Compound & Method & Remark & Result \\
\hline
Fdd2 Ba3P4(110) on Fm-3m MgO(100) & r2SCAN+rVV10 with HSE06 band edges & - & valence band offset (Ba3P4 relative to MgO) 3.01 eV; conduction band offset (Ba3P4 relative to MgO) -2.62 eV \\
Al(111) on NiSi(210) (MnP structure) & r2SCAN+rVV10 & this method failed its lab check & interfacial work of separation 2.39 J m-2; effective work of adhesion min(W_sep, 2γ_metal) 2.06 J m-2; contact angle θ 0 ° \\
CdSnAs2(100) (I-42d) with a SiSe2(010) (Ibam) overlayer & r2SCAN+rVV10 with HSE06 band edges & - & valence band offset (SiSe2 relative to CdSnAs2) -1.50 eV; conduction band offset (SiSe2 relative to CdSnAs2) 0.96 eV \\
Hf3Te2(001) (I4/mmm)/Zr3O(10-11) (R-3c) & r2SCAN+rVV10 & - & interfacial work of separation 1.45 J m-2; minimum atom–atom distance between film and substrate 2.70 Å; contact potential difference 0.86 eV \\